First-principles data

Within SevenNet-0 (machine-learned potential), Sc2TaNbO8 (C2) is found to have an elastic Debye temperature of 438.6 K.
Within MACE-MPA-0 (machine-learned potential), high quartz (SiO2) is found to have a formation energy of -2.97 eV per atom. In experiments on SiO2 (α), the formation enthalpy is -910.7 kJ/mol (single crystal, 298.15 K, calorimetry).